Simulation summary

With HSE06, we obtain for C4H8O8V in Aea2 a calculated band-gap energy of 4.43 eV.